Computed values

Co$_3$Pr$_2$Si$_5$ (#72); PBE (remark: 4f moments left out); net magnetic moment μ: 0.05 μ_B/atom
Ga$_2$Ir$_2$Y (#129); PBE; net magnetic moment μ: 0.00 μ_B/atom
AlCuNb (#74); r²SCAN; net magnetic moment μ: 0.00 μ_B/atom
ZrCaTeO$_6$ (#7); r²SCAN; net magnetic moment μ: 0.00 μ_B/atom
Be(OCN)2 (P-4m2); r2SCAN+rVV10; net magnetic moment μ: 0.00 μ_B/atom
HgPbCs$_2$Cl$_6$ (#14); r2SCAN+rVV10; net magnetic moment μ: 0.00 μ_B/atom
MgVB$_2$O$_6$ (#148); r2SCAN+U; net magnetic moment μ: 0.10 μ_B/atom
triiodoborane (#176); r2SCAN+D4; net magnetic moment μ: 0.00 μ_B/atom